First-principles data

Calculations on Nb₂Ta₂SSe₇ (P3m1, No. 156) with HSE06+D3(BJ) yield a density of states within about 0.4 eV of the Fermi level of 0.415 states/eV per atom.